First-principles data

We ran ωB97M-V//r²SCAN+rVV10 with a CCSD(T) cluster correction on the reaction SiH2* → Si* + H2(g) (elimination from an adsorbed fragment; the group's H leaves with one of its own H atoms) bridging the two atoms of one dimer (Ge and Ge) on otherwise H-terminated Si(001)-(2×1) with a top layer of Ge (2.36 nm² supercell) (remark: not checked against measurements; a higher saddle may lie on the way) and found that its activation barrier is 1.92 eV and its reverse barrier (from the adsorbed products) is 0.37 eV. We ran HSE06-D3(BJ)//r²SCAN+rVV10 on the reaction Si-H* + SiCl4 → Si-SiCl3* + HCl (ligand exchange on a hydrogen-ended surface) on silicon (111) surface with one Si–H bond per top-layer atom (cell area 1.15 nm²) (remark: not checked against measurements) and found that its activation barrier (from the adsorbed state) is 2.64 eV, its transition-state energy (relative to the separated reactants) is 2.23 eV, its reverse barrier (from the adsorbed products) is 2.22 eV and its overall barrier (largest rise from any state to a later one, desorption included) is 2.64 eV. We ran r²SCAN+rVV10 on the reaction BuPO3H2 → O2P(OH)Bu* + H* (by O-H scission; BuPO3H2 = butylphosphonic acid) on pristine Cu(111) (surface cell area 1.48 nm²) (remark: this method missed its lab check on barriers) and found that its activation barrier (from the adsorbed state) is 0.63 eV and its transition-state energy (relative to the separated reactants) is -0.72 eV. We ran HSE06-D3(BJ)//r²SCAN+rVV10 on the reaction H* + H* → H2(g) (recombinative desorption) at the two atoms of one dimer (Si-H and Ge-H) on H-covered Si0.75Ge0.25(001) 2×1 surface, epitaxially strained by −1.0% to match Si (2.36 nm² supercell) (remark: r2SCAN+rVV10 missed its lab check on barriers; a higher saddle may lie on the way; one random arrangement of the alloy; other bonds change too; the surface rearranged as it relaxed) and found that its activation barrier is 2.27 eV and its reverse barrier (from the adsorbed products) is 0.57 eV. When the etch step (*NH)(*O)2SiF + HF(g) + HF(g) → (*NH)(*O)SiF2 + *OH + HF(g) (HF breaking the Si-O back bond, with a second HF as the proton's relay; NH in place of one of the site's O neighbours) on low-cristobalite SiO2(101) carrying 4.9 single silanol (≡Si–OH) sites per nm² (cell area 1.63 nm²) is calculated with rev-vdW-DF2//r²SCAN+rVV10 (remark: r2SCAN+rVV10 missed its lab check on barriers; a higher saddle may lie on the way), the activation barrier (from the adsorbed state) is 1.37 eV, the transition-state energy (relative to the separated reactants) is 0.21 eV and the reverse barrier (from the adsorbed products) is 0.45 eV. When the reaction NH2* + MeSH → SMe* + NH3 (MeSH = methanethiol) on amorphous Si3N4 with 4.3×10¹⁴ cm⁻² NH2 and 4.3×10¹⁴ cm⁻² NH (surface cell area 1.16 nm²) is calculated with rev-vdW-DF2//r²SCAN+rVV10 (remark: r2SCAN+rVV10 missed its lab check on barriers; its edge-sharing tetrahedra may be unusually reactive; one patch of a glass that a learned potential made; the slab has a lower form), the activation barrier (from the adsorbed state) is 1.03 eV and the transition-state energy (relative to the separated reactants) is 0.45 eV. We ran r²SCAN on r²SCAN+rVV10 geometries on the reaction Al-O + H2S → Al-SH + H-O of one molecule with one Al-O bond in Al2O3 with an amorphous structure (a single typical 1.75 Å bond between the attacked Al (bound to 4 O) and the leaving O (bound to 3 Al, angles to the bond 123° and 132°)) (remark: barely checked against measurements; a learned potential made the glass; other bonds change too; probably about 0.2 eV too low, to judge by coupled cluster on molecules; the search is unsure in glasses with a metal; includes the molecule's move from another atom, where it may react more easily; the attacked bond doesn't fully break) and found that its activation barrier (from the molecule's lowest state beside the bond) is 1.89 eV. When the reaction H* + H* → H2(g) (recombinative desorption) at neighbouring atoms of two dimers in one row (Ge-H and Ge-H) on otherwise adsorbate-free Ge(001)-2×1 at +1.5% in-plane strain (2.64 nm² supercell) is calculated with HSE06-D3(BJ)//r²SCAN+rVV10 (remark: r2SCAN+rVV10 missed its lab check on barriers), the activation barrier is 1.66 eV and the reverse barrier (from the adsorbed products) is 0.77 eV.